crystal & symmetry & measured & theory & formation energy from the elements [eV per atom] \\
\hline
Rb2VI4Br2 & C2/m & - & r2SCAN+U+rVV10 & -1.10 \\
Sc$_6$Bi$_2$Sb$_3$Te & C2/m & - & r2SCAN+rVV10 & -1.09 \\
ZrPt & Cmcm & formation enthalpy -190 kJ/mol & r²SCAN & -1.21 \\
Ba$_4$LuRe$_2$O$_{12}$ & R-3m & - & r²SCAN & -2.79 \\
Ca2Pt2Zn & C2/c & - & r²SCAN & -0.94 \\
Y$_8$Mg & Fmmm & - & r²SCAN & 0.05 \\
BaTa$_2$O$_6$ (barium metatantalate) & C2/m & - & r²SCAN & -3.22 \\
Cs$_2$Rb$_3$AuP$_2$ & P6$_3$/mmc & - & r2SCAN+rVV10 & -0.47 \\
Sr$_2$GaO$_3$Cl & P4/nmm & - & r²SCAN & -2.74 \\
Mn$_2$NiSb$_6$ & P-31m & - & r²SCAN & -0.03 \\
Mg$_3$Pt$_2$Cu & Cmmm & - & r²SCAN & -0.63 \\
MgV$_6$O$_5$F$_{19}$ & P1 & - & r2SCAN+U+rVV10 & -2.86 \\